Au2CdSiS4 in #121 | r2SCAN (remark: doubtful) | hole effective mass (harmonic mean over directions) 0.278 mₑ
Fe4Cd3Ge in P4/mmm | r2SCAN (remark: doubtful: it relaxed to a cell whose proportions differ from the given one's by over 8%; without LO-TO splitting) | highest Γ-point phonon frequency 234 cm-1
CoIrSb2O8 in #2 | MGGAC | electronic density of states near the Fermi level (within about 0.4 eV) 0.396 states/eV per atom
Mn4Co3Ni in Amm2, on the lattice of Ti4Co3Ni | PBEsol | electronic density of states near the Fermi level (within about 0.2 eV) 1.007 states/eV per atom | degree of spin polarisation around EF 25.82 % | largest single-site spin moment (m_max) 3.312 Bohr magnetons